Calculated properties

La2 Mn1 Ni1 O6 (No. 225) | PBEsol with its own U and V | coupling between nearest neighbours by PBEsol with its own U and V (positive if antiferromagnetic) -22.64 meV